Crystal & Case & Theory & Remark & Defect charge q stable over the whole Si$_{0.75}$Ge$_{0.25}$ bandgap [e] \\
\hline
near-interfacial silicon vacancy in a SiO$_{2}$/Si$_{0.75}$Ge$_{0.25}$ heterostructure ((001) orientation, Si$_{0.75}$Ge$_{0.25}$ strained in plane to match silicon) & 2.0 Å into the Si0.75Ge0.25 from interface 2, at a site bonded to 4 Si & TASK & one site in one model; shallow levels aren't counted; the defect moves or rebonds away from this site; includes a wider rearrangement of the stack & 0.00 \\
Si dangling bond (backed by one Ge, one O and one Si) with Sb in place of the Si near the interface of HfO2/SiO2 on Si0.75Ge0.25(001) strained to Si & 0.6 Å into the Si0.75Ge0.25 from interface 1, the upper (001) face of Si0.75Ge0.25 against SiO2 & HISS & one site in one model; shallow levels aren't counted & 0.00 \\